Q: What does PET-OMat-S (machine-learned potential) give for the (010) orthorhombic TaRu$_3$Co$_2$Al$_4$ surface [Amm2] (8.4 Å thick layer)?
A: The surface energy σ is 2.18 J/m^2.

Task: estimate the DFT-PBEsol result for the (010) monoclinic BaWN$_3$ surface [C2/m] (3.9 Å thick layer).
Answer: surface energy σ 0.75 J/m^2